amorphous 3:2:1 indium-gallium-zinc oxide, In atom (bonded to 6 O; 3.68 Å from the defect) at an O vacancy holding two H (charge 0; as two H on metals; the missing O was bonded to 3 In and 1 Ga; nearest metals In at 2.1 Å, Ga at 2.2 Å, In at 2.4 Å, In at 2.4 Å and Ga at 3.7 Å) by HSE06 on r2SCAN geometries (remark: such values missed their lab check, which had only other elements; a learned potential made the glass) -> quadrupole coupling C_Q of ¹¹⁵In -174 MHz